Simulation summary

According to r2SCAN, tetragonal NaBiTi2O6 (P4mm) (biaxially strained by +0.5% in the (001) plane) (remark: doubtful) has a hole conductivity effective mass (directional harmonic mean) of 0.527 m₀.

At the LDA level, trigonal Sc2Ge2Te5 (P-3m1) shows a hole conductivity effective mass (directional harmonic mean) of 0.514 m₀.

At the PBEsol level, tetragonal Cd4GeSiO8 (I-4) shows a hole conductivity effective mass (directional harmonic mean) of 1.766 m₀.

According to optB88-vdW, orthorhombic SnGeO2 (Cmc21) (pressurized to 1.5 GPa) has a hole conductivity effective mass (directional harmonic mean) of 1.319 m₀.